DFT results

crystal  system  theory  remark  shortest Pb-Se distance (Pb with 5 neighbors) [Å]  longest Pb-Se distance (Pb with 5 neighbors) [Å]  shortest Pb-Te distance (Pb with 5 neighbors) [Å]  longest Pb-Te distance (Pb with 5 neighbors) [Å]
SnS-type monolayer Pb2SeTe with Pb and Se in the upper half and Pb and Te in the lower half  relaxed from a polar start  r2SCAN+rVV10  not checked against measurements  2.80  3.41  3.00  3.24